First-principles data

When Be1 F1 P1 Sr1 (P4/nmm) is calculated with a search for surface states (r²SCAN), the calculated extent of unoccupied surface states into the band gap is 0.00 eV, the calculated in-gap extent of occupied surface states above the bulk VBM is 0.04 eV and the calculated total extent of surface states into the band gap is 0.04 eV.
We ran a search for surface states (r²SCAN+rVV10) on MgHg3Te4 (P-43m) (remark: a narrow gap among heavy atoms, without spin-orbit coupling) and found that its calculated extent of unoccupied surface states into the band gap is 0.00 eV, its calculated in-gap extent of occupied surface states above the bulk VBM is 0.00 eV and its calculated total extent of surface states into the band gap is 0.00 eV.
We ran a search for surface states (r²SCAN+rVV10) on As1 Mg9 N3 Sb2 (P4/mmm) (remark: may differ on a face or cut of like energy) and found that its calculated extent of unoccupied surface states into the band gap is 0.39 eV, its calculated in-gap extent of occupied surface states above the bulk VBM is 0.00 eV and its calculated total extent of surface states into the band gap is 0.39 eV.
When Al3 As1 S3 (Pc) is calculated with a search for surface states (r²SCAN+rVV10), the calculated extent of unoccupied surface states into the band gap is 0.17 eV, the calculated in-gap extent of occupied surface states above the bulk VBM is 0.00 eV and the calculated total extent of surface states into the band gap is 0.17 eV.
We ran a search for surface states (r²SCAN) on SrC2 (strontium carbide) (C2/m) and found that its calculated extent of unoccupied surface states into the band gap is 0.00 eV, its calculated in-gap extent of occupied surface states above the bulk VBM is 0.24 eV and its calculated total extent of surface states into the band gap is 0.24 eV.
When CaScAl3O7 (calcium scandium aluminum oxide) (P21) is calculated with a search for surface states (r²SCAN) (remark: may differ on a face or cut of like energy), the calculated extent of unoccupied surface states into the band gap is 1.94 eV, the calculated in-gap extent of occupied surface states above the bulk VBM is 0.04 eV and the calculated total extent of surface states into the band gap is 1.99 eV.
We ran a search for surface states (r²SCAN) on clinopyroxene MgGeO3 (C2/c) (remark: may differ on a face or cut of like energy) and found that its calculated extent of unoccupied surface states into the band gap is 0.00 eV, its calculated in-gap extent of occupied surface states above the bulk VBM is 0.12 eV and its calculated total extent of surface states into the band gap is 0.12 eV.
We ran a search for surface states (r²SCAN) on chalcopyrite ZnSiAs2 (remark: may differ on a face or cut of like energy) and found that its calculated extent of unoccupied surface states into the band gap is 0.75 eV, its calculated in-gap extent of occupied surface states above the bulk VBM is 0.00 eV and its calculated total extent of surface states into the band gap is 0.75 eV.